Computed values

crystal & symmetry & method & remark & E_mix (ref. Si2S3 and Sn2S3, both R-3) [meV per atom] \\
\hline
S6 Si3 Sn1 & No. 146 & HSE06 & doubtful: it includes the strain energy of another functional's geometry & -77.40 \\